When CuSnTaS5 (space group No. 11) is calculated with r2SCAN+rVV10 (remark: or more), the maximum directional electron effective mass is 50 mₑ and the hole effective mass in the heaviest direction is 50 mₑ.